| Crystal | Symmetry | Case | Theory | Remark | Result |
|---|---|---|---|---|---|
| PbGe2SiO8 | No. 5 | -0.5% uniaxial strain along [100] | SevenNet-l3i5 (machine-learned potential) | - | strain energy per atom 0.024 meV atom⁻¹; longitudinal stress in uniaxial tension (+) or compression (−) -0.097 GPa |
| ZnS | No. 156 | -3.6% biaxial strain in the (0001) plane, other dimensions held | r²SCAN | doubtful | strain energy per atom 33.16 meV atom⁻¹ |